First-principles data

Task: estimate the HSE06 result for the neutral O self-interstitial in CoO3Pd (R-3) (40-atom cell, μi = μi(pure element)) (remark: doubtful: it includes the strain energy of another functional's geometry).
Answer: formation enthalpy 1.94 eV

Q: What does PBEsol give for a neutral Cd-on-Hg antisite in Cd3HgS3Se (Amm2) (32-atom cell, from the pure elements)?
A: The formation enthalpy is -0.89 eV.

Q: What does r2SCAN give for a neutral Zr monovacancy (14-fold site) in AgSn3Zr5 (P6_3/mcm) (36-atom cell, μi = μi(pure element))?
A: The formation enthalpy is 2.58 eV.

Task: estimate the r²SCAN+rVV10+SOC result for a neutral Au-on-Sn antisite (site 3 of 3) in Au3CuNi2Sn6 (P-3m1) (36-atom cell, μi = μi(pure element)) (remark: doubtful: it includes the strain energy of another functional's geometry).
Answer: formation enthalpy 0.92 eV

Q: What does PET-OMAD-S (machine-learned potential) give for a neutral Hf vacancy (site 3 of 3) in Hf5Ru6Sn (Immm) (24-atom cell, from the pure elements)?
A: The formation enthalpy is 4.52 eV.

Q: What does PBEsol give for a neutral W monovacancy (site 1 of 4) in MoTa2W4 (Cm) (28-atom cell, μi = μi(pure element))?
A: The formation enthalpy is 4.30 eV.

Task: estimate the rVV10 result for a neutral Ta-on-Pd antisite in PdSe6Ta2 (C2/m) (45-atom cell, μi = μi(pure element)).
Answer: formation enthalpy 0.71 eV

Task: estimate the PBEsol result for a neutral Ga monovacancy (next to 4 N) in AsGa3N2 (P6_3mc) (48-atom cell, μi = μi(pure element)) (remark: doubtful).
Answer: formation enthalpy 1.55 eV

Q: What does WC give for a neutral Pd monovacancy (12-fold site) in Pd5SeSn (P4/mmm) (28-atom cell, μi = μi(pure element)) (remark: doubtful: it includes the strain energy of another functional's geometry)?
A: The formation enthalpy is 1.19 eV.

Task: estimate the PBEsol result for a neutral Ag-on-Pt antisite in MgPtPdAg (Pmmm) (32-atom cell, from the pure elements).
Answer: formation enthalpy 0.24 eV

Q: What does PET-MAD-S 1.6 (machine-learned potential) give for a neutral Te monovacancy (site 4 of 6) in HgTe6Zn5 (P3m1) (36-atom cell, μi = μi(pure element))?
A: The formation enthalpy is 1.61 eV.

Q: What does HSE06 give for a neutral Hf-on-Pd antisite in Al2Hf2Ni3Pd (P3m1) (32-atom cell, μi = μi(pure element)) (remark: doubtful: it includes the strain energy of another functional's geometry)?
A: The formation enthalpy is 3.52 eV.